Calculated properties

Task: estimate the HSE06 result for ScMnGe(001) (P4/nmm) (13.4 Å slab) (remark: doubtful).
Answer: electron work function 2.9 eV

Task: estimate the GFN1-xTB (tight binding) result for Si5C (Cm).
Answer: electronic density of states near the Fermi level (within about 0.4 eV) 0.074 states/eV per atom